{"compound": "orthorhombic ScB", "space_group": "Pnma, orthorhombic", "method": "r2SCAN", "heat of formation [eV atom⁻¹]": -0.6}
{"compound": "trigonal MgGeBi2", "space_group": "P-3m1, trigonal", "method": "r2SCAN+rVV10", "heat of formation [eV atom⁻¹]": 0.1}
{"compound": "tetragonal TiRuO4", "space_group": "I4_1/a, tetragonal", "method": "r2SCAN+U", "heat of formation [eV atom⁻¹]": -2.3}
{"compound": "cubic LaMn3V4O12", "space_group": "Im-3, cubic", "method": "r2SCAN+U", "heat of formation [eV atom⁻¹]": -2.6}